Computed values

r²SCAN run on CaScPd2Al4 (Amm2, No. 38) finished: interband imaginary permittivity ε″ at 0.5 eV = 67, interband imaginary permittivity ε″ at 0.75 eV = 39, interband imaginary permittivity ε″ at 1 eV = 27, interband imaginary permittivity ε″ at 1.25 eV = 25, interband imaginary permittivity ε″ at 1.5 eV = 19, interband imaginary permittivity ε″ at 2 eV = 17
r2SCAN+rVV10 run on CsKHgS2 (Cmme, No. 67) finished: energy above hull (E_hull) = 51 meV atom⁻¹, cohesive energy per atom = 2.69 eV/atom, ρ_calc = 4.33 g/cm³, formation energy E_f calculated with spin–orbit coupling (SOC) = -0.986 eV/atom
r2SCAN+rVV10 run on K2SCl4 (I4/mmm) finished: V/N = 28.1 Å³ per atom
r²SCAN run on Zr5Ge2Te (I4/mcm, No. 140) finished: V/N = 20.5 Å³ per atom
r²SCAN run on Ca2Pt4AlGe3 (P-4m2) finished: real dielectric function ε1(633 nm) = -10, imaginary part of the relative permittivity at 633 nm = 13
r²SCAN run on Ca3TeO6 (R-3, No. 148) finished: C15 = 7.5 GPa
r²SCAN run on Pd4Pt3 (C2/m, No. 12) finished: g(EF) = 1.32 per eV per atom
HSE run on La6Sn3N2 (I4/mmm) finished: theoretical fundamental gap including spin–orbit effects = 0.00 eV
r²SCAN run on PuRu3C (Pm-3m, No. 221) finished: theoretical band gap = 0.00 eV
r²SCAN run on LiBaHg2F8 (P-1, No. 2) finished: magnitude of ms(Hg) with SOC = 0.16 Bohr magnetons, total spin mag. moment incl. SO coupling = 0.96 μB per formula unit
r²SCAN run on Ba2Zn2Ga3 (C2/m) finished: real dielectric function ε1(633 nm) = 0.40, imaginary part of the relative permittivity at 633 nm = 15
HSE run on NiInGaF6 (P312, No. 149) finished: theoretical band gap = 4.34 eV
r²SCAN run on BaSrSi4 (Pnma) finished: B/G = 1.90, speed of sound (longitudinal) = 4.02 km s⁻¹, transverse elastic wave velocity vt = 2.24 km s⁻¹, Debye sound velocity vD = 2.49 km s⁻¹, Debye temperature (ΘD) = 243 K, lower limit of lattice thermal conductivity = 0.51 W/(m K)
r²SCAN run on LaIrGeP (P4/nmm, No. 129) finished: formation energy = -1.07 eV/atom
r2SCAN shifted to the HSE06 gap run on SrSnGeO5 (C2/c, No. 15) finished: index of refraction at 589 nm along a principal axis tilted 6° from a = 1.81, 589 nm index of refraction with vibration direction nearly normal to (001) = 1.83, refractive index for 589 nm light polarised parallel to the b-axis = 1.85
r2SCAN+U run on Tl2MgCrF6 (I4/mmm, No. 139) finished: theoretical direct gap Eg^dir = 1.11 eV, theoretical fundamental gap including spin–orbit effects = 1.00 eV